Computed values

At the ωB97M-V//ωB97X-D3(BJ) level, H atom loss from the rearranged gas-phase AlH3(C2H4)⁺ ion to give AlH2(C2H4)⁺ (remark: not checked against measurements) shows a 0 K dissociation energy of 1.96 eV.
At the rev-vdW-DF2 level, the band of the bend of NH bonded to Hf and N (mixed with the Hf-N stretch of NH bonded to Hf and N; the lower in wavenumber of 2 such; one mode per cell) at the reacting site after the step O-HfCl3* + N2H4 → O-HfCl2(NHNH2)* + HCl (earlier: HfCl4 binds at O-H and loses Cl as HCl) on Q³ α-cristobalite SiO2(101) surface (4.9 SiOH nm⁻²) (in-plane cell area of 1.6 nm²) (remark: not checked against measurements; the product may have lower forms; less sure, as it couples to atoms that were held) shows an IR band intensity per simulation cell (electric field along the surface normal) of 1.9 km/mol.
According to DFT-PBEsol, oxygen vacancy in a metal-insulator-metal structure with amorphous HfO2 and W(110) electrodes (mixed Hf/W site (1 Hf, 3 W), 1.2 Å from the electrode's outermost plane at interface 1, 8.8×10¹³ cm⁻²) (remark: one site in one model; not checked against measurements) has a formation energy at the Fermi energy of the electrode, using the O2 molecule as the chemical potential reference of 4.16 eV, an energy cost of moving oxygen from this site to an interstitial site deep in the electrode (negative when favourable) of 4.07 eV and an energy cost of taking O from this site to the nearer interface (negative = energy gain) of -0.35 eV.
At the r2SCAN on HSE06 geometries level, a N substitutional (N_Ge) in Ge (at the measured lattice, charge 0, spin 1/2, about C3v symmetry, nucleus: Ge with 4 Ge at 2.45 to 2.46 Å, 8.26 Å from the atom with the most spin, mean of 6 alike) (remark: probably depends on the cell's size; sensitive to the k-mesh) shows a Voronoi spin population of the atom of 0.006 electrons.